First-principles data

Within GGA-PBEsol, the solute element Mg at the (111)-oriented free surface of Cu (Fm-3m) (unreconstructed vicinal (557), A-type steps, 12.4 Å terraces, Mg substituting for a surface-layer Cu atom at the step foot, one per 7.6 Å of step length) is found to have a height h above the ideal (unrelaxed) step edge of -1.62 Å, an in-plane offset Δx from the unrelaxed step edge in the step-down direction of 1.59 Å and a shortest magnesium-copper distance of 2.53 Å.